First-principles data

1. Mg₂SiO₄ (Cmc2₁), substitutional yttrium on the magnesium site (YMg) (4-fold site), substituted fraction x = 1/12: optB88-vdW (remark: doubtful: it includes the strain energy of another functional's geometry) energy of substitution 1.24 eV
2. Zn₂MgSe₂Te (P3m1), neutral zinc monovacancy (VZn) (site 2 of 4), 48-atom cell, μi = μi(pure element): PET-OMat-S (machine-learned potential) E_form 2.42 eV
3. Mg7PTe8 (Fmm2), close pair: r2SCAN energy of the pair relative to the two isolated defects -0.965 eV
4. InGaAs2 (P4/mmm): r2SCAN cell volume per atom 21.1 A^3/atom
5. LaLiC₂O₆ (C2/c): PBEsol calculated width of the largest electronic gap close to EF 4.462 eV, calculated energy of the lowest unoccupied state relative to the highest occupied state 4.462 eV
6. La₂Mg₂Sb₂N (I4/mmm): PET-OMAD-S (machine-learned potential) cell volume per atom 23.3 A^3/atom
7. PtNiAgO₄ (Imma), neutral nickel monovacancy (VNi), 28-atom cell, μi = μi(pure element): HSE06 (remark: doubtful: it includes the strain energy of another functional's geometry) E_form 5.73 eV
8. Ti8C4N (R-3m): r2SCAN density of states within about 0.4 eV of the Fermi energy 0.440 states/eV per atom
9. Ti₆CN (P-31c), neutral nitrogen-on-carbon antisite (NC), 48-atom cell, μi = μi(pure element): r²SCAN+rVV10 E_form -2.45 eV
10. Pt₃V₂Se₅Te₅ (P1), neutral platinum monovacancy (v_Pt) (site 1 of 3), 30-atom cell, μi = μi(pure element): MACE-MPA-0 (machine-learned potential) (remark: doubtful: it includes the strain energy of another functional's geometry) E_form 1.60 eV
11. SrSe2 (C2/c): AFQMC E_coh 3.848 eV atom⁻¹
12. Al₃Pt (Pnma), (100) surface plane, 10.2 Å thin film: r2SCAN surface energy 1.59 J/m^2
13. V₂Sc₂Ge₂N (I4/mmm), substitutional gallium on the germanium site (Ga_Ge), substituted fraction x = 1/10: HSE06 (remark: doubtful: the cells may differ in a second way, such as a distortion that only some of them made, so their differences needn't come from the stated change) density of states within about 0.4 eV of the Fermi energy 0.525 states/eV per atom
14. Nb₇Ta₂ (C2/m): PBEsol+DMFT calculated VBM–CBM gap 0.00 eV
15. Y4PtAl3 (Pmm2), Cu substituting for Pt, 1 in 4: PBEsol energy of substitution 2.11 eV
16. NbTlOF₄ (C2): PBEsol E_f -2.72 eV atom⁻¹
17. GeSi₃ (Cmcm), substitutional aluminum on the germanium site (AlGe), +2.4% biaxial strain in the (010) plane, 1/8 doping: PBEsol lattice parameter a 7.947 Å, lattice parameter b 10.80 Å, c 3.974 Å, mean distance between the dopant and its 4 nearest neighbours 2.446 Å, relative change in mean atomic volume 0.139 %
18. VBr₂I (Cmcm), substitutional sulfur on the bromine site (S_Br), substituted fraction x = 1/16: HISS total spin moment ms of the cell 15 Bohr magnetons, highest spin magnetic moment among all atomic sites 1.940 Bohr magnetons
19. InZr₅ (Cmmm), (100) surface plane, 8.8 Å thin film: PBEsol density of states within about 0.2 eV of the Fermi energy 1.416 states/eV per atom
20. GaPd₆W (P4/mmm): r²SCAN-L density of states within about 0.4 eV of the Fermi energy 0.670 states/eV per atom
21. SnLaMg₂Ge (I4mm), (100) surface plane, 13.2 Å thin film: PET-MAD-S 1.6 (machine-learned potential) surface energy 1.14 J/m^2
22. CoZrGe (Pnma), (001) surface plane, 10.7 Å thin film: HSE06 electron work function 3.37 eV
23. Sn₂Cd₂AgCu₃Se₈ (C2): PBEsol cell volume per atom 24.8 A^3/atom
24. K₂Rb₂OBr₂ (I4/mmm): MVS average electron effective mass 0.43 mₑ